First-principles data

Task: estimate the rev-vdW-DF2 result for CH₃C(CH₂)OH* on Al/Cu-terminated η2-CuAl(001), Miller indices in the b < c < a setting (remark: this method missed its lab check on binding energies).
Answer: harmonic free energy of adsorption at 10 Pa (200 °C) -0.35 eV, harmonic free energy of adsorption at 10 Pa (300 °C) -0.06 eV and harmonic free energy of adsorption at 10 Pa (400 °C) 0.22 eV